DFT results

| Compound | Symmetry | Case | Functional | Theoretical Eg (direct) [eV] |
|---|---|---|---|---|
| At3 Ba4 Cl1 H4 | I4mm | - | HSE06 | 3.909 |
| ordered GaP0.75As0.25 | P3m1 | +1% biaxial (11-20) strain at constant perpendicular cell length | LDA | 0.885 |